Computed values

boron at the Σ5 (210)[001] symmetric tilt grain boundary in fcc iridium (Ir substitutional site, 0.8 Å off the boundary plane, 1 solute/0.83 nm²) was studied in DFT-r2SCAN (remark: this method missed its lab check; the solute relaxes over 1 Å off that site), where its segregation energy from interstitial solution in bulk iridium (negative when the solute is bound) equals -0.72 eV.
Within r2SCAN-D4/SMD//B3LYP-D4, the aqueous cleavage of the Ge-O bond of GeH2(GeH3)-OH (a cluster model of germanium) by HF with H3O⁺ (3 further explicit waters, etchant at 1 mol/L, its parts already together, associative path) (remark: this method missed its lab check; in ωB97M-V/SMD it lies below a neighboring minimum, so is no barrier from that side) is found to have a G_rel of the Ge–F bond-forming, H-transfer transition state TS1 (25 °C, zero at separated reactants) of 15.7 kJ/mol.
Within rev-vdW-DF2, an adlayer of TiCp on Si-terminated C49-TiSi2(021) (axes a < c < b) (periodic surface cell of 1.36 square nanometres) is found to have a φ (coverage 0.7 nm⁻²) of 4.55 eV, an average Bader charge per adsorbate at a coverage of 0.7 nm⁻² of 0.80 e, a φ (coverage 1.5 nm⁻²) of 4.34 eV, an average Bader charge per adsorbate at a coverage of 1.5 nm⁻² of 0.77 e, a φ (coverage 2.2 nm⁻²) of 4.21 eV and an average Bader charge per adsorbate at a coverage of 2.2 nm⁻² of 0.73 e.
Within RPBE, an N DB with two Si back bonds near the Si3N4/(001) Si interface (4.1 Å into the amorphous Si3N4 from interface 2, total charge 0, reaction: N• + H2 → N-H + H) (remark: one path at one site in one model; the start was held apart, and is no minimum; the H2 is bound to the site; the released atom ends up bonded, not free; a doubtful saddle; no saddle lies above both ends; a carrier stays in the bands, so the reacting atoms have another charge; not checked against measurements) is found to have an Ea,fwd of 0.00 eV.
Within scalar-relativistic r2SCAN, a neutral As atom interacting with a neutral Nb atom in vacuum (lowest state identified, spin-unrestricted SCF) is found to have a number of unpaired electrons (nα − nβ) at r = 0.7 Å of 0.00, a number of unpaired electrons (nα − nβ) at r = 0.8 Å of 0.00, a number of unpaired electrons (nα − nβ) at r = 0.9 Å of 0.00, a number of unpaired electrons (nα − nβ) at r = 1 Å of 0.00, a number of unpaired electrons (nα − nβ) at r = 1.1 Å of 2 and a number of unpaired electrons (nα − nβ) at r = 1.2 Å of 2.
AlH(CH3)F* → Al(CH3)F* + H* on Al/Rh-terminated RhAl(110) was studied in RPBE//rev-vdW-DF2 (remark: this method puts whole depositions too far uphill), where its reaction energy E_rxn, non-interacting separate adsorbates equals 0.04 eV.
Within rev-vdW-DF2, adsorbed (CH3)2NNH2 on Mo(110) (remark: this method missed its lab check) is found to have an Ead (negative = bound) of -1.78 eV and a formation energy taking CH4(g), NH3(g) and H2(g) as reference states of 1.61 eV.
Within optB88-vdW//rev-vdW-DF2, CH2CCH2 adsorbed on the Al/Ir-terminated IrAl(110) surface (remark: the same calculation in rev-vdW-DF2 missed its lab check) is found to have an Ead (negative = bound) of -1.72 eV and an energy of formation from CH4(g) and H2(g) of 2.93 eV.
A Zn atom (bonded to 4 O; 3.37 Å from the defect) at an O vacancy (charge +2; the missing O was bonded to 1 In and 3 Zn; nearest metals Zn at 2.2 Å, In at 2.4 Å, Zn at 2.8 Å, Ga at 3.0 Å and Zn at 3.0 Å) in amorphous mixed oxide of indium, gallium and zinc in the atomic proportions 1:3:6 was studied in HSE06 on r2SCAN geometries (remark: such values missed their lab check; a learned potential made the glass), where its nuclear quadrupole coupling constant C_Q of ⁶⁷Zn equals -15.6 MHz.
The complex formed by substitutional N on the O site and substitutional Si on the Hf site in monoclinic hafnium(IV) oxide (space group P21/c, No. 14) (charge +2, spin 1/2, on the O site with 3 Hf at a mean 2.08 Å, about C1 symmetry, nucleus: Hf with 7 O at 2.03 to 2.28 Å, 4.37 Å from the atom with the most spin) was studied in r2SCAN on HSE06 geometries (remark: the isotropic part lacks core polarization), where its ¹⁷⁷Hf Fermi contact hyperfine interaction equals 6.32 MHz and its ¹⁷⁷Hf anisotropic hyperfine parameter b (A∥ = a + 2b) equals 0.64 MHz.
The reaction SnH4(g) → SnH3* + H* (dissociative adsorption) at two bonded surface atoms (bare Ge and bare Ge) on otherwise H-covered Ge(110) (1.36 nm² cell) was studied in r2SCAN+rVV10, where its TS distance between the Sn and Ge atoms that become bonded equals 3.11 angstrom, its TS distance between the H and Ge atoms that become bonded equals 1.66 angstrom, its d(Sn–H) at the TS (bond cleaved) equals 2.02 angstrom and its lower bound on the TS imaginary frequency equals 126 cm-1.
The reaction [C6H6N]* + Ru(tmm)(CO)3 → [C6H6N]Ru(tmm)(CO)2* + CO (Ru(tmm)(CO)3 = tricarbonyl(trimethylenemethane)ruthenium) at a full inhibitor layer of aniline (bound by aniline → C6H6N* + H*; 1.4 per nm²) on dried amorphous SiO2 surface exposing strained Si sites (free OH density 1.4 nm⁻²) (1.45 nm² periodic slab model) was studied in rev-vdW-DF2//r2SCAN+rVV10 (remark: not checked against measurements; an unconfirmed saddle; one patch of a glass that a learned potential made; the slab has a lower form), where its apparent activation energy relative to the separated reactants equals 1.27 eV and its transition-state energy relative to the adsorbed state equals 1.88 eV.